Simulation summary

* Rh2CoAl4 [R-3m]: HSE06 hybrid DFT density of states N(E) averaged over approximately EF ± 0.2 eV 0.423 states/eV per atom
* Zr2CrIr [Cmmm]: DFT (PBEsol) (remark: doubtful: it relaxed to a cell whose proportions differ from the given one's by over 8%) density of states N(E) averaged over approximately EF ± 0.4 eV 0.849 states/eV per atom, spin polarisation in the vicinity of the Fermi level -35.37 %, highest Gamma-point phonon wavenumber of the calculated cell 236.0 cm-1, highest spin magnetic moment among all atomic sites 1.108 μB
* AgAlScZn [#216]: DFT-LDA V/N 16.0 A^3/atom
* CaMgN2Rh2 [#69]: DFT (PBEsol) polycrystalline longitudinal elastic wave velocity vl 5.785 km/s, transverse elastic wave velocity in the polycrystal 2.906 km/s, Debye temperature derived from elastic moduli 401.1 K